Simulation summary

* Cs2MgBr4 (I4/mmm), (100) surface, 8.0 Å film: HSE06 hybrid DFT valence band maximum below the vacuum level 6.04 eV
* TiCo3Ni5 (Imm2): EAM (force field) K_0 165 GPa